Simulation summary

When the gas-phase abstraction Pt(CH3)2(cod) + CH3 → Pt(CH2)(CH3)(cod) + CH4 (cod: 1,5-cyclooctadiene) is calculated with transition-state theory with Eckart tunneling on PBE0-D3(BJ)//ωB97X-D3(BJ) (remark: not checked against measurements), the log10 of the high-pressure-limit rate constant (cm³ molecule⁻¹ s⁻¹) at 100 °C is -16.4, the log10 of the high-pressure-limit rate constant (cm³ molecule⁻¹ s⁻¹) at 200 °C is -15.8, the log10 of the high-pressure-limit rate constant (cm³ molecule⁻¹ s⁻¹) at 300 °C is -15.4 and the log10 of the high-pressure-limit rate constant (cm³ molecule⁻¹ s⁻¹) at 400 °C is -15.0. We ran transition-state theory with Eckart tunneling on r2SCAN-D4//ωB97X-D3(BJ) on the gas-phase ligand exchange CrO2Cl2 + BH3 → CrH(O)2Cl + BH2Cl (remark: not checked against measurements; overstated, as the saddle lies below the reactants) and found that its log10 of the high-pressure-limit rate constant (cm³ molecule⁻¹ s⁻¹) at 100 °C is -10.8, its log10 of the high-pressure-limit rate constant (cm³ molecule⁻¹ s⁻¹) at 200 °C is -11.3, its log10 of the high-pressure-limit rate constant (cm³ molecule⁻¹ s⁻¹) at 300 °C is -11.5 and its log10 of the high-pressure-limit rate constant (cm³ molecule⁻¹ s⁻¹) at 400 °C is -11.7.